Simulation summary

PBEsol on r2SCAN+rVV10 geometries run on wurtzite Al0.86B0.14N(0001) capacitor with shorted MoSi2(110) electrodes, 8 cation planes thick, ordered alloy with zigzag chains of the rarer cation, tetragonal MoSi2 strained to fit the film, abrupt single-domain model (remark: the same calculation in HSE06 missed its lab check; an electrode reconstructed) finished: n-type Schottky barrier with polarisation pointing away from the interface = 2.42 eV, Φn (P pointing toward the interface) = 2.10 eV, Schottky barrier for holes ΦBp (P away from the contact) = 1.98 eV, p-type SBH (polarization into the interface) = 2.30 eV